| compound | case | method | remark | Cl 2p3/2 binding energy (referenced to the vacuum level of the adsorbate-free surface, calibrated to one measured line) [eV] |
|---|---|---|---|---|
| fluorine-terminated m-HfO2(001) with a bridging F density of 7.6 nm⁻² | Cl atom (bonded to Zr, and to Hf of the surface; one of 2 alike) of intact adsorbed ZrCl4, coverage 0.95 per nm² | HSE06 ΔSCF on r2SCAN+rVV10 geometries | its lab check passed, but had no case like this; one of several forms of this termination; the surface is metastable, as it has a lower form | 204.75 |